First-principles data

aqueous Si–N bond cleavage in Si(NH2)F2-NH2 (Si3N4 cluster model) by H2O with the assistance of H3PO4, 1 M etchant, 3 more waters treated explicitly, associative channel by ωB97M-V/SMD//B3LYP-D4 (remark: this method missed its lab check) → Gibbs energy of the seventh transition state relative to the separated reactants (Si-N breaks, 25 °C) -29.9 kJ/mol, Gibbs free energy of the product complex relative to the separated reactants at 25 °C -93.0 kJ mol⁻¹